We ran hybrid DFT (HSE06) on the copper indium gallium sulfide Cu₂InGaS₄ (I-42m) and found that its calculated energy gap is 1.43 eV.